Simulation summary

Calculations on CdZnSn2O6 (P-1) with r²SCAN yield a shear modulus of 49 GPa and a Young's modulus of 132 GPa. With r2SCANh, we obtain for ZnBeS2 (R3m) a volume of 17.0 Å³ per atom. Calculations on tetragonal Cd₂Re₃Ti₄Hf (#99) with r2SCAN+rVV10 yield a density of 11.30 g/cm³, a cohesive energy of 5.58 eV/atom and a states at Fermi level of 0.452 per eV per atom. Calculations on monoclinic AlYCaGeO₆ (#7) with HSE06 yield a static dielectric constant of 16.6.